First-principles data

With HISS, we obtain for O_i in the interfacial region of HfSiO$_{4}$ on Si(001) (0.5 Å into the Si from interface 2, the lower (001) face of Si against HfSiO4, bonded to 2 Si at charge 0) (remark: one site in one model; shallow levels aren't counted) a stable charge across the gap of Si of 0.00 e.